DFT results

[scalar-relativistic CCSD(T)] pair of neutral Mg and Pt atoms in vacuum, lowest-energy state found, classical scattering from the repulsive branch, as a function of c.m. collision energy (remark: not checked against measurements; less sure, as one determinant describes the pair poorly): momentum transfer cross-section σmt at a collision energy of 100 eV = 3.85 Å², momentum transfer cross-section σmt at a collision energy of 300 eV = 2.35 Å²
[r²SCAN] hexagonal Ti3SiC2 [P6_3/mmc, no. 194], vacancy-mediated Ru diffusion, substituting for Si, as a complex with a vacant Si site (remark: this method missed its lab check; a lower path may be missing; diffusion in real samples may be far faster): equilibrium-vacancy diffusion activation energy with μ_Si set to bulk Si = 2.79 eV